Simulation summary

| formula | symmetry | method | static dielectric constant |
|---|---|---|---|
| CsSrAsO4 | Cmcm | r2SCAN meta-GGA | 11 |